Calculated properties

compound	symmetry	case	functional	remark	result
phenacite-type germanium nitride	-	biaxially strained by +1.2% in the (0001) plane	DFT-PBEsol	-	atomic volume 12.8 Å³/atom
Cd3 Sn1 Te4	Imma	-	DFT-r2SCAN	-	E_form -0.37 eV atom⁻¹
Ga2 In2 S1 Se3	P3m1	biaxially strained by +2% in the (0001) plane, cell otherwise fixed	SCAN	-	harmonic average of the effective mass of holes over crystal directions 0.417 m₀
Mo1 Nb1 Se2 Te2	Pm	-	DFT-PBE	doubtful: it includes the strain energy of another functional's geometry	E_form -0.51 eV atom⁻¹
InGaAlP3	Cm	-1% uniaxial strain along [010]	PET-MAD-S 1.6 (machine-learned potential)	-	strain energy 0.777 meV/atom; applied uniaxial stress (σ > 0 for tension) -1.116 GPa
Co1 Fe2 Ni2	I4mm	-	PET-OMat-S (machine-learned potential)	-	atomic volume 11.4 Å³/atom
Mn1 O1 Te1 Zn1	P3m1	biaxially strained by -2% in the (0001) plane	DFT-PBE	-	magnetization M 1.25 μB/atom
Ge1 Hf1 In4 O14 Si2	Cm	-	rSCAN	-	computed bandgap energy 3.08 eV
AlBP2	P3m1	-	MS2	-	computed direct gap Eg,dir 1.880 eV
protoenstatite (magnesium metasilicate)	-	biaxially strained by +1.2% in the (001) plane	DFT (LDA)	doubtful	harmonic average of the effective mass of holes over crystal directions 2.485 m₀
FeCl3	-	sheet	DFT-r2SCAN	-	IP 7.96 eV
Cu1 Mg1 O2	I4_1/amd	-	DFT-PBEsol	-	atomic volume 9.5 Å³/atom